Calculated properties

With PET-MAD-S 1.6 (machine-learned potential), we obtain for ordered BeZn2STe0.5Se1.5 (space group C2, monoclinic) a bulk modulus B0 of 67 GPa.
Calculations on the Be-Zr compound BeZr (space group Cmcm, orthorhombic) with DFT (PBEsol) yield a bulk modulus B0 of 107 GPa.